With LDA, we obtain for a neutral Pd antisite on the Sb site (Pd_Sb) (9-fold site) in SrPd6Sb4 (P-6m2) (33-atom cell, μi = μi(pure element)) (remark: doubtful: it includes the strain energy of another functional's geometry) a formation energy E_f of 2.31 eV. With HSE06, we obtain for a neutral Fe antisite on the I site (Fe_I) in K2FeO6I (Fm-3m) (40-atom cell, μi = μi(pure element)) (remark: not the ground state; doubtful: it includes the strain energy of another functional's geometry) a formation energy E_f of 1.82 eV.